DFT results

LaCr2P2 [I4/mmm], (101) surface, 10.7 Å film | rev-vdW-DF2 (remark: doubtful: it includes the strain energy of another functional's geometry) | specific surface energy: 1.68 J/m²